Calculations on Zr3NiLiCuAl3 in P-62c (at 3 GPa) with vdW-DF2 yield a density of states within about 0.4 eV of the Fermi energy of 0.661 states/eV per atom.

Calculations on TiZrAs<sub>2</sub>Se<sub>2</sub> in C2/m, #12 with LDA (VWN) yield a density of states within about 0.4 eV of the Fermi energy of 0.230 states/eV per atom.

With DFT (PBEsol), we obtain for uranium copper arsenide (U<sub>2</sub>Cu<sub>4</sub>As<sub>5</sub>) in I4/mmm, #139 a density of states within about 0.4 eV of the Fermi energy of 1.080 states/eV per atom, a spin polarization P close to the Fermi level of 63.65 % and a maximum spin magnetic moment on a single atom of 1.602 μ_B.

Calculations on intermetallic Ag<sub>12</sub>NiIn<sub>3</sub> in P4/mmm, #123 (+2.4% [001] uniaxial strain) with DFT-LDA yield a density of states within about 0.4 eV of the Fermi energy of 0.379 states/eV per atom.

With HSE06 hybrid DFT, we obtain for Nb4Ru4CN3 in Amm2 a density of states within about 0.4 eV of the Fermi energy of 0.353 states/eV per atom.

Calculations on intermetallic Co<sub>6</sub>PtNi<sub>5</sub> in Immm, #71 with mTASK yield a density of states within about 0.4 eV of the Fermi energy of 0.730 states/eV per atom, a spin polarization P close to the Fermi level of -69.21 % and a maximum spin magnetic moment on a single atom of 2.134 μ_B.

With HSE06 hybrid DFT, we obtain for WHf<sub>4</sub>Se<sub>8</sub>Te<sub>2</sub> in P3m1, #156 a density of states within about 0.4 eV of the Fermi energy of 0.180 states/eV per atom.

With DFT (PBEsol), we obtain for BaPtBiO6 in P312 (remark: doubtful: the average over energy may be far from the value at the Fermi level itself, and can even change the other way) a density of states within about 0.4 eV of the Fermi energy of 0.604 states/eV per atom.

Calculations on hafnium nickel phosphide (Hf<sub>4</sub>NiP) in P4/mcc, #124 with DFT-LDA yield a density of states within about 0.4 eV of the Fermi energy of 0.844 states/eV per atom.

With HISS, we obtain for intermetallic MnRu<sub>4</sub>Pb<sub>3</sub> in I4/mmm, #139 (biaxially strained by +1.6% in the (001) plane) a density of states within about 0.4 eV of the Fermi energy of 0.319 states/eV per atom and a maximum spin magnetic moment on a single atom of 4.479 μ_B.

With DFT (PBEsol), we obtain for intermetallic FeCoMn in Pnma, #62 (-1% [010] uniaxial strain) a density of states within about 0.4 eV of the Fermi energy of 1.196 states/eV per atom, an energy relative to the unstrained structure of 1.653 meV per atom and a uniaxial stress σ (positive in tension) of -5.721 GPa.

Calculations on intermetallic NbCo<sub>2</sub> in P6<sub>3</sub>/mmc, #194 (-0.5% [0001] uniaxial strain) with DFT (PBEsol) yield a density of states within about 0.4 eV of the Fermi energy of 1.449 states/eV per atom, a spin polarization P close to the Fermi level of -6.30 %, a maximum spin magnetic moment on a single atom of 0.618 μ_B, an energy relative to the unstrained structure of 0.242 meV per atom and a uniaxial stress σ (positive in tension) of -1.717 GPa.

Calculations on Sr4In2Zn6Sn3Ge5 in Fmm2 (+1.5% biaxial strain in the (001) plane) with HISS yield a density of states within about 0.4 eV of the Fermi energy of 0.159 states/eV per atom.

With WC, we obtain for CrZrN2 in C2/m (spins parallel) a density of states within about 0.4 eV of the Fermi energy of 0.316 states/eV per atom, a spin polarization P close to the Fermi level of -26.62 % and a maximum spin magnetic moment on a single atom of 1.924 μ_B.

With DFT (PBEsol), we obtain for intermetallic Ni<sub>2</sub>AgPb in P4/mmm, #123 a density of states within about 0.4 eV of the Fermi energy of 0.613 states/eV per atom, a frequency of the highest optical mode at Γ in the computed cell of 198.8 cm-1 and an E − E(I4/mmm) of 32.56 meV per atom.

Calculations on intermetallic Mo<sub>2</sub>WPt<sub>6</sub>Cu<sub>3</sub> in Cmmm, #65 (biaxially strained by +2% in the (001) plane) with HISS yield a density of states within about 0.4 eV of the Fermi energy of 0.352 states/eV per atom.